Calculated properties

| Compound | Case | Theory | Remark | ΔΔE_TS (covered − clean, each vs. gas phase) [eV] |
|---|---|---|---|---|
| reaction MoO2(acac)2* → MoO2(CH3C(O)CC(CH3)O)(acac)* + H* on Mo(110) precovered with 11.4 Si per nm² | 1.75 nm² cell, acac: acetylacetonate | r2SCAN+rVV10//rev-vdW-DF2 | the same calculation in rev-vdW-DF2 missed its lab check on clean surfaces' barriers; the barrier may be too high, as the path starts above the reactants' lowest state; it binds differently on the clean surface | 3.92 |
| reaction Cu(dmap)2* → Cu(dmap)* + dmap* on Al-terminated θ-CuAl2(001) precovered with 1.1 dmap per nm² | 1.83 nm² cell, dmap: 1-dimethylamino-2-propoxide | RPBE//rev-vdW-DF2 | the surface itself rearranges; it binds differently on the clean surface | 0.93 |
| reaction Ru(EtCp)(dmpd)* → Ru(cyclo[C(CHCH3)CHCHCHCH])(dmpd)* + H* on Ru(0001) precovered with 1.3 dmpd per nm² | 1.59 nm² cell, dmpd: 2,4-dimethylpentadienyl | RPBE//rev-vdW-DF2 | it binds differently on the clean surface | 0.86 |
| reaction Ir(MeCp)(cod)* → Ir(cyclo[CCH2CH2CHCHCH2CH2CH])(MeCp)* + H* on Ir(111) precovered with 5.6 NH per nm² | 1.61 nm² cell, cod: 1,5-cyclooctadiene | RPBE//rev-vdW-DF2 | the layer has a lower arrangement that the search missed; the search may have missed a lower arrangement of the layer; it binds differently on the clean surface; the clean surface's value is doubtful | 0.11 |
| reaction RhCp(CO)2* + O* → RhCp(CO)* + CO2* on Rh(111) precovered with 10.2 O per nm² | A = 1.57 nm² | rev-vdW-DF2 | this method missed its lab check on clean surfaces' barriers; the clean surface's cell may differ in width | 1.65 |
| reaction SiH3Cl* → SiH3* + Cl* on Si-terminated C54-TiSi2(111) precovered with 10.3 Cl per nm² | A = 1.36 nm² | rev-vdW-DF2 | this method missed its lab check on clean surfaces' barriers; the layer has a lower arrangement that the search missed; the barrier may be too high, as the path starts above the reactants' lowest state; the surface itself rearranges; counts from the reactant's rearranged layer; the top may be too high, as its layer is in a higher form than the reactant's; may include a further rebuilding of the surface; the clean surface's value is doubtful | 2.08 |
| the reaction H2O* → OH* + H* on Al/Ni-terminated NiAl(110) precovered with 10.7 O per nm² | 0.94 nm² cell | RPBE//rev-vdW-DF2 | the barrier may be too high, as the path starts above the reactants' lowest state; the surface itself rearranges | -0.03 |
| the reaction Ni(CH2CHCH2)(Cp)* → Ni(CH2CHCH2)* + (Cp)* on Ni/Si-terminated NiSi(111) precovered with 13.0 Si per nm² | 1.16 nm² cell | rev-vdW-DF2 | this method missed its lab check on clean surfaces' barriers; the clean surface was searched harder than the layer; DFT didn't follow the whole path; it binds differently on the clean surface; the clean surface's value is doubtful | 1.68 |